Calculated properties

Cs2LiCuCl4 [Fddd] | r2SCAN+rVV10 | atomic volume 28.3 Å^3/atom
Hf4Sb3 [I-43d] | r2SCAN | modulus of rigidity (G) 62.0 GPa | Young's modulus (Y) 158 GPa | ν 0.27 | crystal density 11.5 g/cm³ | bulk modulus −V(∂P/∂V) 115 GPa | A^U 0.32